Simulation summary

Formula; Symmetry; Method; Near-Fermi-level density of states (DOS, window half-width ≈ 0.4 eV) [states/eV per atom]
BaBiO3; P-1; vdW-DF2; 0.129